the gas-phase dissociative electron attachment e⁻ + SnMe3(O2CH) → SnMe2(O2CH)⁻ + CH3; CCSD(T)//ωB97X-D3(BJ) (remark: not checked against measurements); thermodynamic threshold energy at 0 K 0.66 eV